At the HSE06 on r2SCAN+rVV10 geometries level, Ti-doped monoclinic HfO2 (P21/c) with 12.5% of cation sites substituted (in-plane lattice fixed to the polar phase's (111) plane at 0% biaxial strain, most stable orientation of this phase, one Hf28Ti4O64 special quasirandom structure) (remark: not checked against measurements; the monoclinic phase is strongly distorted) shows a ΔE_HOMO relative to the polar Pca2_1 film, aligned at the anions of -0.12 eV and an E_CBM − E_CBM(polar Pca21 film), aligned at the anions of 0.08 eV.